Relaxed structures from a DFT study of interstitial H in amorphous In-Mg oxide (In:Mg = 5:1)

They can include metastable forms and reference structures, such as a clean host or a free molecule. Learned potentials proposed many of the starting structures, and made any amorphous part.

A periodic cell (In50Mg10O85), relaxed in r2SCAN:
145
Lattice="12.3661 0 0 0 12.3661 0 0 0 12.3661" pbc="T T T"
In 11.574 4.073 0.104
In 6.712 11.25 0.154
O 4.289 3.054 0.423
O 11.735 6.146 0.38
In 5.001 5.25 0.519
O 9.626 3.509 0.809
O 11.222 12.032 0.849
O 2.028 1.193 0.873
In 10.915 7.962 1.061
O 8.579 11.539 1.13
Mg 9.498 1.11 1.17
In 2.304 3.301 1.187
In 1.658 9.401 1.206
O 3.713 8.661 1.263
O 6.71 4.193 1.368
In 5.891 2.122 1.721
O 1.532 7 1.687
O 8.922 8.343 1.7
Mg 6.883 7.978 1.752
O 6.492 9.911 1.777
O 0.299 3.724 1.898
O 4.596 0.341 2.027
O 3.384 4.995 2.07
O 12.081 9.523 2.059
O 5.558 6.611 2.219
In 4.547 10.389 2.2
O 7.848 1.691 2.349
O 2.488 10.84 2.533
In 3.44 7.107 2.645
In 0.243 5.667 2.716
In 8.298 10.231 2.814
In 2.583 0.571 2.875
O 10.394 1.719 3.005
In 9.341 3.587 2.992
In 11.735 11.431 2.967
O 11.236 7.13 3.062
O 8.541 5.512 3.243
O 2.337 2.632 3.319
In 6.502 5.191 3.374
In 12.326 2.513 3.627
O 5.379 3.335 3.633
O 0.596 0.553 3.708
O 2.022 8.348 3.806
O 9.817 11.3 3.764
In 9.292 7.359 3.947
O 7.482 8.497 3.937
Mg 12.222 8.675 3.953
In 8.671 0.773 4.132
In 3.369 4.252 4.109
O 11.214 4.332 4.07
O 4.679 10.026 4.307
O 7.108 11.526 4.346
O 1.489 5.36 4.486
Mg 2.536 10.204 4.479
O 4.03 6.352 4.63
O 8.328 2.952 4.839
O 0.456 10.409 4.759
O 3.11 12.286 4.841
O 10.414 8.872 4.892
In 5.133 12.021 5.11
O 6.667 5.187 5.547
In 2.263 7.28 5.521
In 6.474 9.551 5.462
In 6.138 3.079 5.619
Mg 1.649 0.775 5.8
O 0.668 2.583 5.757
In 12.269 4.91 5.85
Mg 9.785 10.564 5.755
O 9.425 0.22 6.054
O 4.123 3.969 6.138
O 9.213 6.702 6.069
O 0.171 7.178 6.165
O 6.081 1.137 6.277
In 8.766 4.607 6.268
O 2.522 9.38 6.379
In 4.946 6.077 6.526
Mg 10.734 7.958 6.594
In 0.653 10.229 6.848
O 5.831 8.034 6.862
O 8.158 9.685 6.854
O 10.676 4.081 7.018
O 5.292 10.953 7.025
O 0.46 12.349 7.243
In 8.211 1.208 7.306
In 11.701 2.244 7.314
O 3.181 1.29 7.403
O 7.548 3.165 7.373
O 10.979 9.975 7.375
In 2.654 3.318 7.48
O 3.069 6.916 7.477
In 7.787 7.509 7.497
O 1.09 4.829 7.611
In 4.034 9.464 7.862
Mg 5.099 0.581 7.967
In 0.901 6.986 8.19
O 8.259 5.572 8.297
O 10.26 1.304 8.479
O 5.451 5.707 8.506
O 11.086 7.127 8.56
Mg 11.301 11.9 8.566
O 0.89 2.375 8.743
O 7.308 0.025 8.793
O 0.693 9.06 8.806
In 8.135 10.46 8.873
O 2.952 11.001 8.894
In 1.934 0.477 8.971
In 6.774 4.2 9.075
O 8.614 8.372 9.233
O 5.744 2.164 9.274
O 3.216 4.082 9.417
In 9.941 5.662 9.49
In 10.993 9.021 9.501
In 3.755 6.314 9.585
O 10.066 10.921 9.7
In 1.032 4.143 9.84
O 3.875 8.524 9.815
O 1.553 6.232 9.959
O 0.307 11.953 10.044
O 11.228 4.223 10.208
O 8.383 3.207 10.315
In 1.991 9.85 10.34
In 10.314 2.206 10.367
In 7.298 1.312 10.503
O 3.207 1.149 10.562
In 4.371 2.879 10.692
O 7.766 10.297 11.004
O 6.018 4.424 11.078
O 8.924 6.102 11.268
In 8.222 8.126 11.332
O 9.138 0.814 11.462
O 10.305 8.92 11.581
O 11.866 2.108 11.697
O 3.76 6.472 11.719
O 1.094 8.552 11.718
Mg 4.641 8.484 11.804
In 9.806 11.08 11.822
O 1.404 4.316 11.9
In 0.486 0.293 12.04
In 1.513 6.506 12.048
O 6.07 0.909 12.128
In 8.019 4.423 12.108
O 1.975 11.081 12.102
O 6.436 7.712 12.183
O 4.752 10.641 12.161
In 3.685 0.067 12.259
